DFT-PBEsol gives SnTe5 (space group P2/m) a K_0 of 45 GPa.